Formula	Symmetry	Case	Functional	Electron affinity [eV]
BeS<sub>5</sub>Zn<sub>4</sub>	I-4m2, tetragonal	(100) facet, film 7.4 angstroms in thickness	r²SCAN	3.01
Mo<sub>2</sub>O<sub>6</sub>V	P4<sub>2</sub>/mnm, tetragonal	(001) facet, film 4.2 angstroms in thickness	AM05	4.55